Formula & Space group & System & Theory & Result \\
\hline
magnesium acetylide & P4$_2$/mnm & Hf at the Mg position (Hf$_{\mathrm{Mg}}$), 1 in 16 & TPSSh & calculated largest spacing between adjacent energy levels near the Fermi level 2.365 eV; calculated energy gap between occupied and unoccupied states 0.666 eV \\
FeRhSe$_2$ & P$\bar{4}$m2 & isolated sheet, 1 layer & HSE06+D3(BJ) & vacuum work function 4.2 eV \\
Ca$_2$Ag$_4$Al$_5$ & Fmmm & - & HSE12s & density of states within about 0.4 eV of the Fermi energy 0.280 states/eV per atom \\
Cd$_8$Te$_3$Se$_4$S & Cm & - & Stillinger-Weber (force field) & isotropic aggregate V$_S$ 2.158 km/s; elastic-constant Debye temperature T$_D$ 231.3 K \\